| formula | case | theory | remark | H − H(separated reactants) at 298 K [kJ/mol] |
|---|---|---|---|---|
| reactant complex of the gas-phase ligand exchange SiH3N(CH3)2 + In(CH3)3 → SiH2(CH3)(N(CH3)2) + InH(CH3)2 | singlet state | PBE0-D3(BJ)//ωB97X-D3(BJ) | not checked against measurements | -55.7 |
| reactant complex of the gas-phase reaction MoH2Cp2 + Si(OCH3)(OSiH3)3 → MoH(OSi(OSiH3)3)Cp2 + CH4 | singlet; second reactant: a molecular model of a methoxy group; surface modeled: silica | PW6B95-D3(BJ)//ωB97X-D3(BJ) | not checked against measurements | -38.8 |
| the product complex of the gas-phase protolysis NbCp(CO)4 + CH3OH → Nb(CH3O)(CO)4 + CpH | singlet | PBE0-D3(BJ)//ωB97X-D3(BJ) | not checked against measurements | 111.4 |
| the reactant complex of the gas-phase protolysis ScCp3 + N2H4 → Sc(NH2NH)Cp2 + CpH | singlet | PW6B95-D3(BJ)//ωB97X-D3(BJ) | not checked against measurements | -60.0 |
| reactant complex (RC) for the ligand-exchange reaction TiH2Br2 + BH3 → TiH3Br + BH2Br in the gas phase | singlet state | PW6B95-D3(BJ)//ωB97X-D3(BJ) | not checked against measurements | -234.7 |
| reactant complex for gas-phase abstraction from ScBr3 by SiCl3 to give ScBr2 and SiBrCl3 | S = 1/2 | r2SCAN-D4//ωB97X-D3(BJ) | not checked against measurements | -70.1 |
| reactant complex of the gas-phase abstraction Co(acac)2 + OH → Co(CH3C(O)CHC(CH2)O)(acac) + H2O | quintet; acac: acetylacetonate | ωB97M-V//ωB97X-D3(BJ) | not checked against measurements | -60.7 |
| product complex for the gas-phase ligand-exchange reaction HfI4 + GeH4 → HfHI3 + GeH3I | singlet state | r2SCAN-D4//ωB97X-D3(BJ) | not checked against measurements | 97.9 |
| product complex for the gas-phase ligand-exchange reaction SnCl2 + Al(C2H5)3 → Sn(C2H5)Cl + Al(C2H5)2Cl | singlet state | r2SCAN-D4//ωB97X-D3(BJ) | not checked against measurements | -148.4 |
| an intermediate of the gas-phase abstraction Ti(N(CH3)2)2Cl2 + H → Ti(N(CH3)2)2Cl + HCl | doublet, with both the old and the new bonds, off the path | ωB97M-V//ωB97X-D3(BJ) | not checked against measurements | -47.6 |
| the reactant complex of the gas-phase abstraction Rh(EtCp)(CO)2 + Cl → Rh(cyclo[C(CH2CH2)CHCHCHCH])(CO)2 + HCl | doublet | ωB97M-V//ωB97X-D3(BJ) | not checked against measurements | -156.5 |
| prereaction complex for gas-phase formation of MoH(SiCl3)Cl4 from MoCl4 and SiHCl3 by oxidative addition (OA) | triplet electronic state | ωB97M-V//ωB97X-D3(BJ) | not checked against measurements | -13.1 |